{"compound": "symmetric Σ7 (321)[-111] tilt grain boundary in RuAl (CsCl structure) decorated with Co on Al sites", "system": "solute concentration per unit boundary area: 1.0 nm⁻²", "method": "RPBE", "remark": "not checked against measurements", "segregation energy from the same sort of site in bulk RuAl (negative if bound) at the most stable site [eV]": -0.44}